With transition-state theory on r2SCAN+rVV10, we obtain for the reaction O-H* + ZnEt2 → O-ZnEt* + C2H6 (ZnEt2 = diethylzinc) at a full inhibitor layer of aniline (bound by aniline + OH* → C6H6N* + H2O; 4.2 per nm²) on a-HfO$_2$ with an OH site density of 6.7 sites/nm² (10 Pa gas pressure, 1.19 nm² cell) (remark: not checked against measurements; one patch of a glass that a learned potential made; with estimated vibrations) a log10 of the site-normalized net reaction rate in s⁻¹ at 150 °C, with competing channels neglected of -9.7, a log10 of the site-normalized net reaction rate in s⁻¹ at 250 °C, with competing channels neglected of -8.2 and a log10 of the site-normalized net reaction rate in s⁻¹ at 350 °C, with competing channels neglected of -7.2.
With transition-state theory on rev-vdW-DF2//r2SCAN+rVV10, we obtain for the reaction Ru(PhEt)* + H2 → RuH(PhEt·H)* on amorphous Si3N4 with 4.3 NH2 and 4.3 NH per nm², carrying the product of Ru(PhEt)(Et-chd) → Ru(PhEt)* + Et-chd (1.16 nm² cell, gas at 10 Pa) (remark: not checked against measurements; a lower path may exist; a spin crossing wasn't calculated; includes a rearrangement of the surface; its edge-sharing tetrahedra may be unusually reactive; its electronic state is in doubt; one patch of a glass that a learned potential made; the path runs on past a lower product; the precursor's own reaction is doubtful; the product can fall back, so it assumes a further step that takes 1 s; the reference surface relaxed to a lower form; the slab has a lower form; the surface rearranged as it relaxed) a log10 of the site-normalized net reaction rate in s⁻¹ at 150 °C, with competing channels neglected of -8.3, a log10 of the site-normalized net reaction rate in s⁻¹ at 250 °C, with competing channels neglected of -6.7, a log10 of the site-normalized net reaction rate in s⁻¹ at 350 °C, with competing channels neglected of -5.6 and a log10 of the site-normalized net reaction rate in s⁻¹ at 450 °C, with competing channels neglected of -5.3.